crystal & space group & case & theory & volume [Å³/atom] \\
\hline
ordered ZnTe$_{0.5}$Se$_{0.5}$ & Cm & +2.4% (001) biaxial strain & MACE-MPA-0 (machine-learned potential) & 31.9 \\